We ran HSE06 hybrid DFT on a pair made of a silicon atom occupying a zirconium lattice site and a magnesium atom occupying a zirconium lattice site in monoclinic zirconium oxide (P2_1/c) (charge -1, spin 1/2, about C1 symmetry, nucleus: Zr with 7 O at 2.09 to 2.19 Å, 2.09 Å from the atom with the most spin) (remark: this charge is never the stable one; the isotropic part is numerically unsure by about 3 MHz; the isotropic part lacks core polarization) and found that its a_iso(⁹¹Zr) is 13.2 MHz.